{"formula": "bare TiN(100) slab", "case": "dicarbonyl(methylcyclopentadienyl)(nitrosyl)molybdenum adsorbed on a full inhibitor layer of aniline (bound by aniline → C6H6N* + ½ H2; 4.5 per nm²), 1.78 nm² surface unit cell", "xc": "rev-vdW-DF2//r²SCAN+rVV10", "remark": "not checked against measurements; its electronic state is in doubt", "adsorption energy of the intact molecule, negative when bound [eV]": -0.43}
{"formula": "a-SiO₂ with a Si-CH₃ coverage of 4.1 nm⁻²", "case": "bis(cyclopentadienyl)ruthenium adsorbed, 1.45 nm² surface unit cell", "xc": "r²SCAN+rVV10", "remark": "not checked against measurements; one patch of a glass that a learned potential made; the slab may have a lower form", "adsorption energy of the intact molecule, negative when bound [eV]": -0.55}
{"formula": "W (110), bare", "case": "H2O adsorbed on a full inhibitor layer of butyl(dimethylamino)dimethylsilane (bound by SiMe2(nBu)(NMe2) → SiC8H20N* + ½ H2; 2.0 per nm²), 1.48 nm² surface unit cell", "xc": "r²SCAN+rVV10", "remark": "this method missed its lab check on layers' densities and losses", "adsorption energy of the intact molecule, negative when bound [eV]": -0.25}
{"formula": "hydroxylated monoclinic HfO2(-111), with 2.3 terminal OH and 2.3 bridging OH per nm²", "case": "bis(ethylcyclopentadienyl)ruthenium adsorbed on a full inhibitor layer of (dimethylamino)trimethylsilane (bound by SiMe3(NMe2) + H* → SiC3H9* + C2H7N; 3.1 per nm²), 1.31 nm² cell", "xc": "ωB97M-V//r²SCAN+rVV10", "remark": "not checked against measurements; crowded by its periodic images", "adsorption energy of the intact molecule, negative when bound [eV]": -0.77}
{"formula": "Mo (110), bare", "case": "bis(acetylacetonato)dicarbonylruthenium adsorbed, 1.54 nm² surface unit cell", "xc": "r²SCAN+rVV10", "remark": "the adsorbed molecule has a nearly broken bond", "adsorption energy of the intact molecule, negative when bound [eV]": -5.57}
{"formula": "distorted bare cubic TaN(100) surface", "case": "MoO2Cl2 adsorbed on a full inhibitor layer of aniline (bound by aniline → C6H6N* + ½ H2; 3.9 per nm²), 1.54 nm² surface unit cell", "xc": "rev-vdW-DF2//r²SCAN+rVV10", "remark": "not checked against measurements; its electronic state is in doubt; the adsorbed precursor is ionized, so this holds only at about one per cell; the ideal slab's distortion is peculiar to this cell", "adsorption energy of the intact molecule, negative when bound [eV]": -1.13}
{"formula": "amorphous WO3 with 4.1 OH per nm² (a model of tungsten's native oxide), carrying the product of O-H* + RuCpEt(CO)2 → O-Ru(C5H5)(CO)2* + C2H6", "case": "H2 adsorbed, 1.46 nm² cell", "xc": "rev-vdW-DF2//r²SCAN+rVV10", "remark": "not checked against measurements; one patch of a glass that a learned potential made; the precursor's own reaction is doubtful", "adsorption energy of the intact molecule, negative when bound [eV]": -0.09}
{"formula": "Cu (111), bare", "case": "bis(2,4-dimethylpentadienyl)ruthenium adsorbed on a full inhibitor layer of aniline (bound by aniline → C6H6N* + ½ H2; 5.4 per nm²), less one molecule per cell,, 1.48 nm² surface unit cell", "xc": "optB88-vdW//r²SCAN+rVV10", "remark": "not checked against measurements", "adsorption energy of the intact molecule, negative when bound [eV]": -0.76}
{"formula": "amorphous MoO₃ with 4.1 OH/nm² (model of the native oxide on Mo)", "case": "tricarbonyl(trimethylenemethane)ruthenium adsorbed on a full inhibitor layer of ethanol (bound by EtOH + OH* → C2H5O* + H2O; 3.4 per nm²), less one molecule per cell,, 1.46 nm² surface unit cell", "xc": "r²SCAN+rVV10", "remark": "not checked against measurements; one patch of a glass that a learned potential made", "adsorption energy of the intact molecule, negative when bound [eV]": -0.66}
{"formula": "hydroxylated monoclinic ZrO2(-111), with 4.5 bridging OH per nm², carrying the product of Mo(C6H6)2 → Mo(C6H6)* + C6H6", "case": "H2 adsorbed, 1.33 nm² cell", "xc": "ωB97M-V//r²SCAN+rVV10", "remark": "not checked against measurements; the precursor's own reaction is doubtful", "adsorption energy of the intact molecule, negative when bound [eV]": -0.13}
{"formula": "amorphous Al₂O₃ surface with an OH density of 7.2 nm⁻²", "case": "(cyclopentadienyl)indium adsorbed on a full inhibitor layer of aniline (bound by aniline + OH* → C6H6N* + H2O; 4.5 per nm²), 1.11 nm² surface unit cell", "xc": "optB88-vdW//r²SCAN+rVV10", "remark": "not checked against measurements; one patch of a glass that a learned potential made; the slab has a lower form", "adsorption energy of the intact molecule, negative when bound [eV]": -0.44}
{"formula": "bare C54-TiSi2(001)", "case": "H2 adsorbed on a full inhibitor layer of trimethoxy(propyl)silane (bound by Si(nPr)(OMe)3 → SiC5H13O2* + CH3O*; 1.3 per nm²), 1.57 nm² cell", "xc": "optB88-vdW//r²SCAN+rVV10", "remark": "r2SCAN+rVV10 missed its lab check on layers' densities and losses; the slab has a lower form", "adsorption energy of the intact molecule, negative when bound [eV]": -0.35}